| Crystal | Symmetry | Case | Theory | Remark | Result |
|---|---|---|---|---|---|
| bilayer of α-In2Se3-type Al2Te3 (fourfold side down) in AbBcA BcCaB stacking | - | sites labeled bottom to top, uppercase for anions and lowercase for cations | HSE06 on r2SCAN+rVV10 geometries | not checked against measurements; rough, as the gap is nearly or fully closed | calculated VBM–CBM gap 0.07 eV |
| clean amorphous HfO₂ after addition of HCl at 0.8 nm⁻² | - | recoil ejection of HfCl from the surface, 1.19 nm² cell, 0 K, initial velocity along the outward normal given to the whole HfCl unit, which is anchored by 5 Hf-O bonds and whose Hf sits 2.21 Å below the top atom | r2SCAN+rVV10 on r2SCAN geometries | not checked against measurements; a learned potential made the glass | frozen-geometry removal energy E_rem of neutral HfCl 20.00 eV |
| vapor-phase conversion of SnHCl₃ and BH₃ into SnH₂Cl₂ and BH₂Cl by exchange of ligands | - | - | transition-state theory with Eckart tunneling on PW6B95-D3(BJ)//ωB97X-D3(BJ) | not checked against measurements; overstated, as the saddle lies below the reactants | log10 of the bimolecular rate constant in cm³/(molecule·s) at 100 °C (high-pressure limit) -12.7; log10 of the bimolecular rate constant in cm³/(molecule·s) at 200 °C (high-pressure limit) -12.8; log10 of the bimolecular rate constant in cm³/(molecule·s) at 300 °C (high-pressure limit) -12.8; log10 of the bimolecular rate constant in cm³/(molecule·s) at 400 °C (high-pressure limit) -12.8 |
| the transition state of the gas-phase abstraction Al(CH3CH(CH3)O)(CH3)2 + F → Al(CH3CH(CH3)O)(CH2)(CH3) + HF | - | doublet path | ωB97X-D3(BJ) | - | imaginary frequency ν‡ (absolute value) 144 cm⁻¹; length of the additional Al-F bond between the two reactants 2.05 Å; MBO of the extra Al–F bond between the two reactants 0.38; Hirshfeld fragment charge (first reactant) 0.11 e; integrated spin density on the atoms of reactant 1 0.95 |
| gaseous Ru(Me-amd)(CO)2 | - | name: dicarbonyl(N,N'-dimethylacetamidinato)ruthenium | G0W0@ωB97X-D3(BJ)//ωB97X-D3(BJ) | not checked against measurements | binding energy of occupied level 1 counted down from the HOMO, degenerate levels counted once 7.5 eV; binding energy of occupied level 2 counted down from the HOMO, degenerate levels counted once 8.3 eV; binding energy of occupied level 3 counted down from the HOMO, degenerate levels counted once 8.6 eV; binding energy of occupied level 4 counted down from the HOMO, degenerate levels counted once 8.7 eV; binding energy of occupied level 5 counted down from the HOMO, degenerate levels counted once 9.0 eV; binding energy of occupied level 6 counted down from the HOMO, degenerate levels counted once 9.4 eV |
| anatase TiO₂ (I41/amd) doped with W on 3.12% of the Ti sites (9.1×10²⁰ cm⁻³) | - | without spin-orbit coupling, periodic arrangement of neutral dopant atoms, undoped bulk r2SCAN cell dimensions | LAK on r2SCAN geometries | the same calculation in HSE06 missed its lab check; the band is ill-defined at some k-points; the Fermi level is uncertain | Fermi energy EF above the valence-band maximum (VBM) 3.257 eV |
| individual ruthenium adatom on a two-monolayer pseudomorphic rhodium film on Cu(111) | - | - | r2SCAN+rVV10 | not checked against measurements; a lower site may have been missed; the adatom is metastable, as it's lower once it enters or rearranges the surface; a lower route may have been missed; the adatom is partly embedded, or the surface buckles under it; probably depends on the cell's size; functionals disagree on its spin; the slab's magnetism may be an artefact; the added element's arrangement is assumed | lowest hopping diffusion barrier 0.285 eV; ΔE_hop, second easiest direction 0.394 eV |
| beta-Ga2O3 | C2/m | N on O's site next to Zn on Ga's site, charge +2, at a 4-fold site of Ga and a 3-fold site of O, C1 symmetry, local vibrational mode: the only one, mainly a stretch of O-N | r2SCAN | its lab check passed, but had no case like this | isotopic shift in harmonic frequency on replacing the defect's ¹⁴N with ¹⁵N -24.3 cm⁻¹; harmonic wavenumber shift Δν for ¹⁸O-for-¹⁶O substitution at one oxygen atom 1.27 Å from the defect's nitrogen -32.6 cm⁻¹ |
| TaSi2 | P6222 | B trapped at a vacancy of Ta, B next to 4 Si | r2SCAN | not checked against measurements | ZPE-uncorrected E_bind(B_i–vacancy) with attraction taken as positive 0.70 eV; vacancy trapping energy of interstitial boron with zero-point correction (positive when trapping is favorable) 0.70 eV |
| In2O3 (Ia-3) with B on 3.12% of the In sites (9.5×10²⁰ cm⁻³) | - | periodic array of neutral dopants, site beside 6 O, at the undoped r2SCAN lattice, site symmetry 1, no spin-orbit coupling | HSE06 on r2SCAN geometries | not checked against measurements; another form is close in energy, and other methods may prefer it | number of free carriers per dopant atom in the host bands 0.00 |
| hydrogenated a-SiC containing 42 atom % H (Si₄₀C₄₄H₆₀ supercell) | - | reaction Si-CH3 + H2S → Si-SH + CH4 of one molecule with one Si-CH3 bond, lowest-lying among such bonds considered | r2SCAN+rVV10 | barely checked against measurements; the glass is a bond-switching model; probably about 0.2 eV too low, to judge by coupled cluster on molecules | ΔE‡ (relative to the separated gas molecule and glass) 1.86 eV |
| amorphous Al2O3 on amorphous InGaZn4O7 | - | added Sn atom (bonded to 4 O at 2.09 to 2.44 Å; 6.7 Å into the amorphous InGaZn4O7 from the interface) at Sn on Zn's site with added H (charge +1; 6.2 Å into the amorphous InGaZn4O7 from the interface) in a stack | r2SCAN ΔSCF on HSE06 geometries | atoms' shifts narrowly missed their lab check; one small model of the interface; includes a wider rearrangement of the stack | Sn 3d5/2 peak position (binding energy, amorphous InGaZn₄O₇ VBM at zero, calibrated to one experimental peak) 484.66 eV |
| CdTe | F4̄3m | missing tellurium atom in the tellurium-terminated core of the 30° Shockley partial, b = (1/6)⟨112⟩, line along ⟨110⟩, gliding on (111), most stable core structure found, 18.5 Å of dislocation line per defect | HSE06 on r2SCAN geometries | the same calculation in r2SCAN missed its lab check in Si; includes the potential of a charged line, which depends on the cell | defect–dislocation binding energy at EF = EV + 0.82 eV, positive for attraction 1.71 eV; defect–dislocation binding energy at EF = EV + 1.46 eV, positive for attraction 1.04 eV |
| α-cristobalite SiO2(101) with 4.9 single silanols per nm² | - | N atom (in C8H12HfNO2; bonded to 2 C and Hf) of the adsorbed product of the step O-Hf(C5H5)(NMe2)2* + HCOOH → O-Hf(C5H5)(NMe2)(O2CH)* + HNMe2 (earlier: HfCp(NMe2)3 binds at O-H and loses NMe2 as HNMe2), coverage 0.61 per nm² | r2SCAN ΔSCF on r2SCAN+rVV10 geometries | not checked against measurements; the product may have lower forms | core-level N 1s binding-energy shift relative to N bonded to 2 C and Hf in gaseous HfCp(NMe2)3, a mean over 3 such atoms 0.30 eV; initial-state term of the N 1s BE shift, ref. N bonded to 2 C and Hf in gaseous HfCp(NMe2)3 (average of 3 such atoms) 0.86 eV; final-state effect in the N 1s core-level binding energy shift with respect to N coordinated to 2 C and Hf in gas-phase (C5H5)Hf(NMe2)3, averaged over 3 such atoms -0.56 eV |
| added bromine atom in amorphous WSi₂ | - | in one cell, at the most stable site, with nearby atoms W 2.48, W 2.52, Si 2.81, Si 2.81 Å away, without zero-point energy | PBEsol on rescaled r2SCAN geometries | not checked against measurements; a site's energy may be too low, if the glass itself settled; a most stable site has a host atom moved to another place, and a lower one may have been missed; a learned potential made the glass | solution energy E_sol at the lowest-energy site (per atom, referenced to Br₂ gas) 1.03 eV |
| Sc–N bond cleavage in ScCl₂(H₂O)-NHSc(OH)₂(H₂O) (a cluster model of ScN) by HCl in aqueous solution | - | 3 extra explicit H2O, [preassociated etchant] = 1 M, via initial coordination of the entering group to the metal | ωB97M-V/SMD//B3LYP-D4 | this method missed its lab check; the change with temperature is unreliable; the metal has fewer neighbors than in many solids, so may react far more easily than its film; the metal may hold too few waters; ωB97M-V's barriers on metals are below measured ones; forms with a further bridge, which can be much lower, were left out | activation free energy at 80 °C (largest rise from the reactants or any earlier minimum) 72.3 kJ mol⁻¹; log10 k (Eyring, per bond, k in s⁻¹, 80 °C, 1 M preassociated etchant) 2.2 |
| antipolar orthorhombic Pbca Hf₀.₅Zr₀.₅O₂ with a strontium cation fraction of 3.12% and a compensating oxygen-vacancy concentration of 1.56% of O sites | - | εxx = εyy = 0% referred to the polar phase's (111) plane, this phase's own lowest-energy orientation, one SQS realization, Zr₁₆Hf₁₅SrO₆₃ | HSE06 on r2SCAN+rVV10 geometries | not checked against measurements | highest occupied state relative to that of the polar Pca2_1 film (anion alignment) -0.10 eV; conduction band edge relative to that of the polar Pca21 film, with levels aligned at the anions 0.32 eV |
| shorted metal-ferroelectric-metal structure of Pca2_1 ZrO₂(111) with Ru(0001) as top and bottom electrodes | - | 6 cation planes thick, hcp Ru strained to fit the film, abrupt single-domain model, polarization counted from cubic fluorite, with 1/2 H added for each outermost cation at its top interface, at the bottom electrode | TASK on r2SCAN+rVV10 geometries | the same calculation in r2SCAN+rVV10 missed its lab check; includes any change in the interface's bonding | change in the interfacial barrier EC − EF on ferroelectric switching (P away from minus toward the electrode) -0.25 eV |
| amorphous In-Ga oxide (In:Ga = 1:5) | - | O atom (neighbours Ga at 1.94 Å (which has 3 O), Ga at 1.94 Å (5 O), In at 2.12 Å (6 O); 3.54 Å from the defect) at an O vacancy (charge 0; the missing O was bonded to 3 Ga; nearest metals Ga at 1.9 Å, Ga at 2.2 Å, Ga at 2.4 Å, Ga at 2.6 Å and Ga at 3.9 Å), 1 eV broadening, energy scale calibrated to ZnO's measured peak | LAK with a full core hole on r2SCAN geometries | not checked against measurements; a learned potential made the glass | O K-edge absorption cross section at the 1st of 3 peaks 0.83 Mb; O K-edge absorption cross section at the 2nd of 3 peaks 0.74 Mb; peak absorption cross section σ_peak at the oxygen K edge (3rd peak out of 3) 0.85 Mb |
| amorphous In-Ga-Zn oxide (In:Ga:Zn = 2:3:1) | - | Ga atom (with a share of the trapped electrons; neighbours O at 1.89, 1.91 and 2.04 Å; nearest metal Zn at 2.62 Å; 1.51 Å from the defect) at an O vacancy (charge 0; the missing O was bonded to 2 Ga and 1 Zn; nearest metals Ga at 1.5 Å, Zn at 1.8 Å, In at 2.5 Å, Ga at 3.0 Å and Zn at 3.2 Å) | r2SCAN | not checked against measurements; a learned potential made the glass; with the core hole its sign may differ | Ga 1s binding energy shift in the initial-state approximation, relative to the Ga mean in the pristine film -0.14 eV; initial-state ΔBE(Ga 1s) vs. the same atom without the defect -0.27 eV |
| gas-phase protolysis of the Rh–Cp bond in Rh(CH2CHCHCH2)Cp by CH₃CH₂OH, giving Rh(CH₂CHCHCH₂)(CH₃CH₂O) + CpH | - | - | transition-state theory with Eckart tunneling on ωB97M-V//ωB97X-D3(BJ) | this method missed its lab check on rates | log10 of the bimolecular rate constant in cm³/(molecule·s) at 100 °C (high-pressure limit) -34.3; log10 of the bimolecular rate constant in cm³/(molecule·s) at 200 °C (high-pressure limit) -30.0; log10 of the bimolecular rate constant in cm³/(molecule·s) at 300 °C (high-pressure limit) -27.4; log10 of the bimolecular rate constant in cm³/(molecule·s) at 400 °C (high-pressure limit) -25.4 |
| 4H-SiC | - | Ga dopant on a Si site adjacent to a Ti dopant on a Si site (Ga_Si–Ti_Si), 4H polytype, charge 0, spin 1/2, on the hexagonal site of Si and the quasi-cubic site of Si, about Cs symmetry, nucleus: C with 4 Si at 1.89 to 1.90 Å, 3.0 Å from the atom with the most spin, mean of 2 alike | DD-PBE0 on HSE06 geometries | probably depends on the cell's size | isotropic HFCC for ¹³C 6.02 MHz; ¹³C anisotropic hyperfine parameter b (A∥ = a + 2b) 8.42 MHz; spin density integrated over the atom's Voronoi cell 0.075 electrons |
| amorphous indium gallium zinc oxide with an atomic ratio of In:Ga:Zn = 1:3:2 | - | O atom (neighbours Ga at 1.81 Å (which has 4 O), Zn at 1.95 Å (4 O), In at 2.11 Å (5 O)), no defects, quench #7, broadening = 1 eV, energy calibrated to expt. ZnO peak | LAK with a full core hole on r2SCAN geometries | such values missed their lab check; a learned potential made the glass | photon energy at which the O K-edge absorption cross section first reaches 0.25 Mb 531.86 eV; center of gravity of the O K-edge absorption from 528 to 548 eV 538.51 eV; E_peak (O K-edge XAS, peak 1 of 3) 533.4 eV; O K-edge XAS peak position (peak 2 of 3) 536.5 eV; E_peak (O K-edge absorption, peak 3 of 3) 541.9 eV |
| amorphous indium zinc oxide with an atomic In:Zn ratio of 1:5 | - | O atom (bonded to 4 Zn; 3.18 Å from the defect) at an O vacancy (charge 0; the missing O was bonded to 4 Zn; nearest metals Zn at 1.6 Å, Zn at 1.7 Å, Zn at 1.8 Å, Zn at 2.0 Å and Zn at 3.4 Å) | r2SCAN | such values missed their lab check; a learned potential made the glass | ¹⁷O quadrupolar coupling constant C_Q -1.79 MHz; quadrupolar asymmetry parameter ηQ 0.85 |
| V_O near the SiO₂/GaN(11̄00) interface | - | within amorphous SiO₂ at 1.5 Å from interface 1, bonded neighbors of site: 2 Si, EF − EV(GaN) = 0, vs. molecular O₂ | HSE06 | one site in one model; the defect moves or rebonds away from this site; not checked against measurements | formation energy, charge state +2 -0.19 eV |
| O on N's site with added H near the interface of Si3N4 on the polar faces of GaN | - | depth 1.4 Å in the GaN, Ga-polar (0001) face against Si₃N₄, interface 1 | r2SCAN | one site in one model; its depth differs with its charge; not checked against measurements | passivation reaction energy relative to H₂ molecules, with the Fermi level at GaN midgap (negative if exothermic) -0.38 eV |
| amorphous indium gallium zinc oxide with an atomic ratio of In:Ga:Zn = 3:2:1 | - | In atom (bonded to 4 O; 3.88 Å from the defect) at interstitial H (charge -1; as H on metal; nearest metals Ga at 1.5 Å, In at 2.3 Å, Ga at 3.4 Å, Ga at 3.7 Å and Zn at 3.8 Å) | r2SCAN | not checked against measurements; a learned potential made the glass; usually not the lowest form at this charge; includes a lasting rearrangement of the glass; without the cell's charged background, about 0.2 eV higher per unit of positive charge; with the core hole its sign may differ | In 1s binding energy shift in the initial-state approximation, relative to the In mean in the pristine film 0.17 eV; initial-state ΔBE(In 1s) vs. the same atom without the defect 0.03 eV |
| shorted metal-ferroelectric-metal structure of Pca2_1 HfO₂(001) with Mo(110) as top and bottom electrodes | - | 8 cation planes thick, bcc Mo strained to fit the film, abrupt single-domain model, polarization counted from cubic fluorite, with 1/2 O added for each outermost cation at its top interface, polarized toward the top interface | PBEsol with a finer k-mesh on r2SCAN+rVV10 geometries | the same calculation in HSE06 missed its lab check | electron Schottky barrier height with polarization pointing away from the interface 1.58 eV; Schottky barrier for electrons ΦBn (P toward the contact) 1.43 eV; Schottky barrier for holes ΦBp (P away from the contact) 2.79 eV; p-type SBH (polarization into the interface) 2.94 eV |
| rhombohedral LaAlO3 | R-3c | interstitial H, charge -1, Ci symmetry, local vibrational mode: the 2nd highest of 3 | r2SCAN | - | harmonic wavenumber 1120 cm⁻¹; harmonic wavenumber for a supercell of 80 lattice sites with single-k-point sampling 1147 cm⁻¹; harmonic LVM frequency ω after D-for-H substitution at the defect 824 cm⁻¹ |
| Al₂O₃(11̄02) (α phase, clean surface) | - | etch step (*Cl)2(*O)2AlCl → the surface without it + AlCl3(g) (AlCl3 leaving; once the site has reacted with 3 HCl), supercell cross-section 1.22 nm² | r2SCAN+rVV10 | not checked against measurements; other bonds change too | reaction energy (products separated) 2.98 eV |
| Ta₂AlC | P6₃/mmc | vacancy-assisted Na migration, Al-site substitutional–vacancy pair, vacancy also on the Al site | optB86b-vdW on r2SCAN geometries | the same calculation in r2SCAN missed its lab check; diffusion in real samples may be far faster | activation energy of diffusion with equilibrium vacancies, referenced to bulk Al 3.86 eV |
| a-InGaZnO₄ model prepared by cooling at 3 K/ps | - | Ga atom (bonded to 4 O; 3.36 Å from the defect) at an O vacancy holding one H (charge -1; as H on metal; the missing O was bonded to 1 In, 1 Ga and 1 Zn; nearest metals Zn at 1.7 Å, In at 2.0 Å, Ga at 2.6 Å, Ga at 3.4 Å and Ga at 3.6 Å) | r2SCAN | not checked against measurements; a learned potential made the glass; metals trap two of the electrons, and in HSE06 such forms are almost never as stable as charge +1; without the cell's charged background, about 0.2 eV higher per unit of positive charge; with the core hole its sign may differ | Ga 1s binding energy shift in the initial-state approximation, relative to the Ga mean in the pristine film 0.02 eV; initial-state ΔBE(Ga 1s) vs. the same atom without the defect 0.06 eV |